DFT results

Q: What does HSE06 (partly with r2SCAN force constants) + T-matrix and Boltzmann transport give for the Rh_Zn defect in zincite (ZnO) (neutral defect with 3 unpaired electrons, concentration 1 × 10²⁰ cm⁻³) (remark: the same calculation in r2SCAN missed its lab check; leaves out scattering by the defect's spin or reorientation; the longest shear waves are probably too slow)?
A: The mode-averaged phonon-defect scattering rate at ν = 0.5 THz is 0.033 ns⁻¹ and the mode-averaged phonon-defect scattering rate at ν = 1 THz is 0.55 ns⁻¹.

Q: What does PBEsol (partly with r2SCAN force constants) + T-matrix and Boltzmann transport give for the B_i defect in diamond-cubic Ge [Fd-3m] (defect charge -1, concentration 1e20 cm⁻³, carrier-phonon scattering not included) (remark: the same calculation in r2SCAN missed its lab check on dopants that give free carriers; rough, as its electronic state depends on the k-points; the host's gap nearly or wholly closes in this functional; sensitive to a small gap between the defect's levels)?
A: The mode-averaged phonon-defect scattering rate at ν = 0.5 THz is 0.17 ns⁻¹, the mode-averaged phonon-defect scattering rate at ν = 1 THz is 4.8 ns⁻¹, the mode-averaged phonon-defect scattering rate at ν = 1.5 THz is 120 ns⁻¹, the mode-averaged phonon-defect scattering rate at ν = 2 THz is 89 ns⁻¹, the mode-averaged phonon-defect scattering rate at ν = 3 THz is 83 ns⁻¹ and the mode-averaged phonon-defect scattering rate at ν = 4 THz is 55 ns⁻¹.

Task: estimate the PBEsol (partly with r2SCAN force constants) + T-matrix and Boltzmann transport result for As on O's site in alpha-Ga2O3 [R-3c] (charge +5, As relaxed off the site, like an interstitial beside a vacancy, no free-carrier scattering, 1e20 defects/cm³) (remark: the same calculation in r2SCAN missed its lab check on dopants that give free carriers; the defect's scattering is probably a little low).
Answer: mode-averaged phonon-defect scattering rate at ν = 1.5 THz 210 ns⁻¹, mode-averaged phonon-defect scattering rate at ν = 2 THz 220 ns⁻¹, mode-averaged phonon-defect scattering rate at ν = 3 THz 330 ns⁻¹, mode-averaged phonon-defect scattering rate at ν = 4 THz 220 ns⁻¹, mode-averaged phonon-defect scattering rate at ν = 6 THz 250 ns⁻¹ and mode-averaged phonon-defect scattering rate at ν = 8 THz 260 ns⁻¹

Q: What does r2SCAN + T-matrix and Boltzmann transport give for B on Ga's site in ZnInGaO4 [R3m] (ordered model, neutral, 1e20 defects/cm³) (remark: this method missed its lab check; the real, disordered material conducts heat much less well)?
A: The mode-averaged phonon-defect scattering rate at ν = 1 THz is 0.33 ns⁻¹ and the mode-averaged phonon-defect scattering rate at ν = 1.5 THz is 2.4 ns⁻¹.

Task: estimate the PBEsol (partly with r2SCAN force constants) + T-matrix and Boltzmann transport result for the Ni_Ga defect in wurtzite GaN (charge state -1, 2 unpaired electrons, free-carrier scattering neglected, defect concentration 1 × 10²⁰ cm⁻³) (remark: the same calculation in r2SCAN missed its lab check on dopants that give free carriers; the defect's scattering is probably a little low; leaves out scattering by the defect's spin or reorientation; from a small supercell, whose images affect the defect strongly; sensitive to a small gap between the defect's levels).
Answer: mode-averaged phonon-defect scattering rate at ν = 1 THz 0.32 ns⁻¹, mode-averaged phonon-defect scattering rate at ν = 1.5 THz 1.8 ns⁻¹, mode-averaged phonon-defect scattering rate at ν = 2 THz 7.5 ns⁻¹, mode-averaged phonon-defect scattering rate at ν = 3 THz 68 ns⁻¹, mode-averaged phonon-defect scattering rate at ν = 4 THz 62 ns⁻¹ and mode-averaged phonon-defect scattering rate at ν = 6 THz 39 ns⁻¹

Q: What does r2SCAN + T-matrix and Boltzmann transport give for interstitial B in diamond cubic Si [Fd-3m] (charge -1, no free-carrier scattering, 1e20 defects/cm³) (remark: this method missed its lab check on dopants that give free carriers; rough, as its electronic state depends on the k-points)?
A: The mode-averaged phonon-defect scattering rate at ν = 1 THz is 0.33 ns⁻¹, the mode-averaged phonon-defect scattering rate at ν = 1.5 THz is 2.1 ns⁻¹, the mode-averaged phonon-defect scattering rate at ν = 2 THz is 9.8 ns⁻¹, the mode-averaged phonon-defect scattering rate at ν = 3 THz is 140 ns⁻¹, the mode-averaged phonon-defect scattering rate at ν = 4 THz is 140 ns⁻¹ and the mode-averaged phonon-defect scattering rate at ν = 6 THz is 120 ns⁻¹.

Task: estimate the r2SCAN + T-matrix and Boltzmann transport result for the oxygen monovacancy (V_O) in monoclinic ZrO2 [P2_1/c] (1E20/cm3 uncharged defects at 4-coordinated O sites) (remark: this method missed its lab check; the host's anharmonic force constants fit less well than usual; a lower structure may have been missed; this charge state may not be the stable one).
Answer: mode-averaged phonon-defect scattering rate at ν = 1.5 THz 0.62 ns⁻¹, mode-averaged phonon-defect scattering rate at ν = 2 THz 1.9 ns⁻¹, mode-averaged phonon-defect scattering rate at ν = 3 THz 12 ns⁻¹, mode-averaged phonon-defect scattering rate at ν = 4 THz 25 ns⁻¹, mode-averaged phonon-defect scattering rate at ν = 6 THz 29 ns⁻¹ and mode-averaged phonon-defect scattering rate at ν = 8 THz 29 ns⁻¹

Task: estimate the r2SCAN + T-matrix and Boltzmann transport result for the Mn_In defect in cubic InAs [F-43m] (charge state -1, 5 unpaired electrons, free-carrier scattering neglected, defect concentration 1 × 10²⁰ cm⁻³) (remark: this method missed its lab check on dopants that give free carriers; the defect's scattering is probably a little low; leaves out scattering by the defect's spin or reorientation; the change in the bonds probably reaches beyond the atoms calculated; the host's gap nearly or wholly closes in this functional).
Answer: mode-averaged phonon-defect scattering rate at ν = 0.5 THz 0.058 ns⁻¹, mode-averaged phonon-defect scattering rate at ν = 1 THz 1.7 ns⁻¹, mode-averaged phonon-defect scattering rate at ν = 1.5 THz 17 ns⁻¹ and mode-averaged phonon-defect scattering rate at ν = 2 THz 36 ns⁻¹

Q: What does PBEsol (partly with r2SCAN force constants) + T-matrix and Boltzmann transport give for the Fe_Al defect in AlSb [F-43m] (neutral defect with 5 unpaired electrons, concentration 1 × 10²⁰ cm⁻³) (remark: the same calculation in r2SCAN missed its lab check; leaves out scattering by the defect's spin or reorientation)?
A: The mode-averaged phonon-defect scattering rate at ν = 0.5 THz is 0.068 ns⁻¹, the mode-averaged phonon-defect scattering rate at ν = 1 THz is 1.5 ns⁻¹, the mode-averaged phonon-defect scattering rate at ν = 1.5 THz is 19 ns⁻¹, the mode-averaged phonon-defect scattering rate at ν = 2 THz is 35 ns⁻¹ and the mode-averaged phonon-defect scattering rate at ν = 3 THz is 14 ns⁻¹.